Calculated properties

With r2SCAN+rVV10, we obtain for ZnSiSO2 (Pmc21) (at 4 GPa) a computed Eg (direct) of 2.582 eV.